Simulation summary

S1 Se1 Sn1 in P3m1, sheet, layer count 1 by PBE+D3(BJ) -> heat of formation -0.35 eV per atom
AlB2 (aluminum diboride) in P6/mmm by DFT (PBE) -> heat of formation -0.05 eV per atom [measured: formation enthalpy = -66.94 kJ/mol (298 K)]